{"formula": "Ag8Au", "sg": "I4/mmm", "xc": "r2SCAN+rVV10", "density [g/cm³]": 11.54, "energy above competing phases [meV/atom]": -1, "cohesive energy [eV/atom]": 3.27, "states at Fermi level [per eV per atom]": 0.26}
{"formula": "GdBO3", "sg": "C2/c", "xc": "r2SCAN (on a learned potential's structures, which DFT didn't relax again where its forces were small, with any size correction from that potential's own relaxations)", "migration barrier for O by vacancies along the easiest path [eV]": 2.03}
{"formula": "Li4 Ni3 O16 Sb2 V3", "sg": "#12", "xc": "r2SCAN+U", "density [g/cm³]": 4.75, "energy above competing phases [meV/atom]": 56}
{"formula": "Ca-Pt-Zn compound Ca₂Pt₄Zn₃", "sg": "#64", "case": "(130) slab", "xc": "r²SCAN", "surface energy [J/m2]": 1.23}
{"formula": "Bi₃In₅S₁₂ (bismuth indium sulfide)", "sg": "#2", "xc": "HSE06", "volume [Å³/atom]": 23.4}
{"formula": "Heusler Rh₂MnSn", "xc": "r²SCAN", "energy of the cheapest swap of two unlike atoms [eV]": 1.26}
{"formula": "C24 F1 N8 Ti32", "sg": "#8", "case": "NM calculation", "xc": "r²SCAN", "volume [Å³/atom]": 9.9}
{"formula": "ordered Hg₀.₂₅Cd₀.₇₅O", "sg": "#31", "xc": "HSE06", "calculated least direct gap [eV]": 0.60}
{"formula": "Tc₃Sb₄ (technetium antimonide)", "sg": "#12", "xc": "r²SCAN", "net moment [μB/atom]": 0.00}
{"formula": "Ag2 Pb1 S2 Se1", "sg": "#36", "xc": "r2SCAN+rVV10", "energy of formation [eV/atom]": -0.13}
{"formula": "ScTa(PO4)2(SO4)", "sg": "Cc", "case": "(010) surface", "xc": "r²SCAN", "ionization energy [eV]": 8.13}
{"formula": "Sn₂O₃ (tin sesquioxide)", "sg": "#148", "xc": "optB86b-vdW", "energy of formation [eV/atom]": -1.60}